DFT results

| formula | method | remark | binding energy [meV/Å²] | spacing [Å] | interface dipole [eV] |
|---|---|---|---|---|---|
| PtTe2/In2Se3-oct heterobilayer | r²SCAN+rVV10 | unreliable, as it has next to no gap | 15.0 | 3.53 | -0.409 |
| CaFI/GeSe heterobilayer | r²SCAN+rVV10 | - | 13.4 | 3.58 | -0.127 |
| MgAl2S4/WSi2N4 heterobilayer | r²SCAN+rVV10 | - | 16.4 | 3.34 | 0.0322 |
| Mo0.25W0.75Se2 on ZrSe2 | r²SCAN+rVV10 | - | 15.8 | 3.46 | -0.0987 |
| PdSe2/ZrNI heterobilayer | r²SCAN+rVV10 | - | 14.5 | 3.50 | 0.122 |
| PbO/TiNBr heterobilayer | r²SCAN+rVV10 | unreliable, as it has next to no gap | 10.8 | 3.67 | -0.922 |
| PtTeSe/HfNCl heterobilayer | r²SCAN+rVV10 | - | 13.0 | 3.45 | 0.103 |
| BiOCl/SnS heterobilayer | r²SCAN+rVV10 | - | 13.6 | 3.35 | -0.0366 |
| MgCl2/BiOI heterobilayer | r²SCAN+rVV10 | - | 9.49 | 3.64 | -0.0449 |
| BiOCl/WSTe heterobilayer | r²SCAN+rVV10 | unreliable, as it has next to no gap | 14.3 | 3.60 | 0.0994 |
| HgI2 on PtSTe | r²SCAN+rVV10 | - | 10.5 | 3.77 | 0.106 |
| WSTe/WSSe heterobilayer | r²SCAN+rVV10 | - | 18.3 | 3.80 | -0.0560 |
| MoSTe on antimonene | r²SCAN+rVV10 | - | 13.7 | 3.94 | -0.123 |
| PtTeSe/InSe heterobilayer | r²SCAN+rVV10 | - | 13.5 | 3.34 | 0.104 |
| SrFI/HfS2 heterobilayer | r²SCAN+rVV10 | - | 10.7 | 3.57 | -0.0795 |
| GaS/MgAl2Se4 heterobilayer | r²SCAN+rVV10 | - | 11.9 | 3.57 | 0.0554 |